Simulation summary

According to r²SCAN+rVV10//rev-vdW-DF2, the elementary step AlCl₃I* → AlCl₃* + I* on the Al-terminated (110) surface of γ-TiAl (remark: this method puts whole depositions too far uphill; the slab's lower magnetic state isn't used) has a reaction energy (each species adsorbed separately) of -0.69 eV. At the rev-vdW-DF2 level, the reaction OC(O)CC(O)CF2O* → CF2C(O)CC(O)O* + O* on Cu(111) (remark: not checked against measurements) shows a reaction energy (each species adsorbed separately) of 1.15 eV. At the RPBE//rev-vdW-DF2 level, the CCHCHC(C)CHC* fragmentation step giving CCHCHCC* + CHC* on an Rh(211) slab (remark: not checked against measurements) shows a reaction energy (each species adsorbed separately) of -0.42 eV. At the optB88-vdW//rev-vdW-DF2 level, cleavage of hydrogen from surface-bound C₂H₆, with C₂H₅ and H both staying adsorbed, on Al₃Ta(110) terminated by aluminum (remark: not checked against measurements) shows a reaction energy (each species adsorbed separately) of 0.52 eV. According to rev-vdW-DF2//r²SCAN+rVV10, the reaction [CH3S]* + MoCl5 → Cl* + [CH3S]MoCl4 at a full inhibitor layer of methanethiol (bound by MeSH → CH3S* + ½ H2; 7.8 per nm²) on clean molybdenum (110) surface (lateral cell area: 1.54 nm²) (remark: not checked against measurements; the separated products may be too high) has a reaction energy (from the separated reactants to the separated products) of -0.39 eV. At the RPBE//r²SCAN+rVV10 level, the reaction CH3* + H* → CH2* + H2(g) (elimination from an adsorbed fragment; the group's H leaves with the other site's H) at an atom of a step's edge and the lower terrace's nearest (C-CH3 and Si-H) on 4H-SiC(0001) with bilayer-height steps and H termination away from the reaction site (2.62 nm² slab cell) (remark: not checked against measurements) shows a reaction energy (to the separated products) of 1.63 eV, a reaction energy (to the adsorbed products, before desorption) of 1.65 eV and a desorption energy of the gaseous product of -0.02 eV. According to r²SCAN+rVV10, the etch step (*Si)SiBr3 → *SiBr + SiBr2(g) (SiBr2 leaving) on Si(111) with one H on each top Si atom (lateral cell area of 1.15 nm²) (remark: this method missed its lab check on desorption) has a reaction energy (to the separated products) of 1.80 eV and a desorption energy of the gaseous product of 0.34 eV. At the optB88-vdW//rev-vdW-DF2 level, dissociation of H from adsorbed AlH₂(N(CH₃)₃), leaving AlH(N(CH₃)₃)* with H* also adsorbed, at Ru(0001) (remark: this method puts whole depositions too far uphill) shows a reaction energy (each species adsorbed separately) of 0.01 eV. At the RPBE//r²SCAN+rVV10 level, the reaction AlMe2* → AlMe* + Me* (further dissociation; following AlMe3 → AlMe2* + Me*; the grafted Al is bonded to four W of the surface) on pristine W(110) surface (1.13 nm² slab cell) (remark: not checked against measurements) shows a reaction energy of -0.34 eV and a reaction energy (to the product, at the best site found) of -0.71 eV. According to optB88-vdW//rev-vdW-DF2, CH₃CHCH(ads) → CH₃CCH(ads) + H(ads) on TiN(100) with mixed N/Ti termination (remark: not checked against measurements) has a reaction energy (each species adsorbed separately) of 1.38 eV. At the RPBE//rev-vdW-DF2 level, the conversion of adsorbed CCHCH₂CHCCH₂CH₂CO and adsorbed oxygen into adsorbed CCHCH₂CHCCHCH₂CO and adsorbed OH on Ir(111) (remark: not checked against measurements) shows a reaction energy (each species adsorbed separately) of 0.24 eV. According to RPBE//r²SCAN+rVV10, the reaction Ru(dmbd)(CO)3 → Ru(dmbd)(CO)2* + CO* (Ru(dmbd)(CO)3 = tricarbonyl(2,3-dimethylbutadiene)ruthenium) on clean (001) surface of C54-TiSi₂ (lateral cell area: 1.57 nm²) (remark: not checked against measurements; other bonds change too; the slab has a lower form) has a reaction energy (from the separated reactants to the adsorbed products) of -0.32 eV. According to rev-vdW-DF2, the decomposition of adsorbed SiClOC(CH₃)(CHC(CH₃)(O)) to adsorbed acetylacetonate and adsorbed SiCl on the silicon-terminated (111) surface of NiSi₂ (acac: acetylacetonate) (remark: not checked against measurements) has a reaction energy (each species adsorbed separately) of 0.76 eV. At the RPBE//rev-vdW-DF2 level, the conversion of adsorbed CH₃C(O)CHC(CH₂)O and adsorbed oxygen into adsorbed CH₂C(O)CHC(CH₂)O and adsorbed OH on Co(0001) (remark: not checked against measurements) shows a reaction energy (each species adsorbed separately) of 0.38 eV. At the r²SCAN+rVV10 level, the reaction O-H* + SiMe2(tBu)(NMe2) → O-SiMe2(tBu)* + HNMe2 (SiMe2(tBu)(NMe2) = (tert-butyl)(dimethylamino)dimethylsilane) on a-Al₂O₃ (7.2 OH/nm²) (lateral cell area: 1.11 nm²) (remark: not checked against measurements; one patch of a glass that a learned potential made; the slab has a lower form) shows a reaction energy (from the separated reactants to the adsorbed products) of -1.44 eV, a reaction energy (from the separated reactants to the separated products) of -1.02 eV and a desorption energy of the gaseous product of 0.42 eV. According to rev-vdW-DF2//r²SCAN+rVV10, the reaction NH2* + H* → NH3(g) (recombinative desorption) at two neighbouring top atoms (Ga-NH2 and Ga-H) on otherwise H-covered GaN(0001), strained by +3.0% in its plane (H on three top atoms in four, 1.11 nm² cell) (remark: not checked against measurements) has a reaction energy (to the separated products) of 2.15 eV, a reaction energy (to the adsorbed products, before desorption) of 0.53 eV and a desorption energy of the gaseous product of 1.61 eV. According to HSE06-D3(BJ)//r²SCAN+rVV10, the reaction O-H* + HfCpCl3 → O-HfCl3* + CpH (HfCpCl3 = trichloro(cyclopentadienyl)hafnium) on a-Ta₂O₅ (4.7 OH/nm²) (lateral cell area: 1.27 nm²) (remark: not checked against measurements; one patch of a glass that a learned potential made; other bonds change too; the slab has a lower form) has a reaction energy (from the separated reactants to the adsorbed products) of -1.30 eV, a reaction energy (from the separated reactants to the separated products) of -0.76 eV and a desorption energy of the gaseous product of 0.54 eV. At the HSE06-D3(BJ)//r²SCAN+rVV10 level, the reaction O-H* + Ru(tmm)(CO)3 → O-Ru(CO)3(tmm·H)* (Ru(tmm)(CO)3 = tricarbonyl(trimethylenemethane)ruthenium) at a full inhibitor layer of aniline (bound by aniline + OH* → C6H6N* + H2O; 4.2 per nm²), less one molecule per cell, on Cu₂O(100) with 5.6 bridging OH/nm² (model of native copper oxide) (lateral cell area: 1.43 nm²) (remark: not checked against measurements) shows a reaction energy (from the separated reactants to the adsorbed products) of 1.00 eV. According to rev-vdW-DF2//r²SCAN+rVV10, the etch step *NbF2 + *F → NbF3(g) (the Nb is an adatom, and takes F from the terrace) on Nb(110) with 7.3 F per nm² on its terrace (1.23 nm² cell) (remark: not checked against measurements; a structure isn't fully relaxed) has a reaction energy (to the adsorbed product in its lowest form found) of 0.38 eV. At the rev-vdW-DF2 level, the reaction Mo((CH3)3CN)(N(CH3)2)2* → Mo(N(CH3)2)2* + (CH3)3CN* on Si-terminated hexagonal MoSi2(10-11) (remark: this method puts whole depositions too far uphill) shows a reaction energy (each species adsorbed separately) of -0.85 eV. At the RPBE//rev-vdW-DF2 level, the reaction MoO(NH2)Cl2* → MoOCl2* + NH2* on Mo/N-terminated β-Mo2N(001) (remark: this method puts whole depositions too far uphill) shows a reaction energy (each species adsorbed separately) of 0.82 eV. At the ωB97M-V//r²SCAN+rVV10 level, the reaction O-H* + Hf(NMe2)4 → O-Hf(NMe2)3* + HNMe2 (Hf(NMe2)4 = tetrakis(dimethylamido)hafnium) at a full inhibitor layer of (dimethylamino)trimethylsilane (bound by SiMe3(NMe2) + H* → SiC3H9* + C2H7N; 2.5 per nm²) on a-HfO₂ (6.7 OH/nm²) (lateral cell area: 1.19 nm²) (remark: not checked against measurements; a surface atom is drawn up, over an unknown barrier; one patch of a glass that a learned potential made) shows a reaction energy (from the separated reactants to the adsorbed products) of -0.68 eV and a reaction energy (from the separated reactants to the separated products) of -0.16 eV. At the HSE06-D3(BJ)//r²SCAN+rVV10 level, the reaction N-H* + N-SiH3* → (N)2SiH2* + H2 (later ligand exchange; following N-H* + SiH3(NiPr2) → N-SiH3* + HNiPr2; the grafted Si is bonded to one NH of the surface) on NH₂/NH-terminated β-Si₃N₄(0001) (6.0 NH₂ nm⁻², 6.0 NH nm⁻²) (1.50 nm² slab cell) (remark: not checked against measurements) shows a reaction energy (to the separated products) of 0.08 eV, a reaction energy (to the adsorbed products, before desorption) of 0.00 eV and a desorption energy of the gaseous product of 0.08 eV. According to ωB97M-V//r²SCAN+rVV10, the ligand transfer F* + Ga(CH3)3 → CH3* + GaF(CH3)2, which hands CH3 to a top Ga atom (originally bonded to 3 F and 2 O) on β-Ga₂O₃(010) slab with a fluorinated surface holding 11.6 F per nm² (lateral cell area of 1.37 nm²) (remark: not checked against measurements; the product has a lower form; the surface is metastable, as it has a lower form) has a reaction energy (from the separated reactants to the separated products) of 0.36 eV and a desorption energy of the gaseous product of 2.90 eV.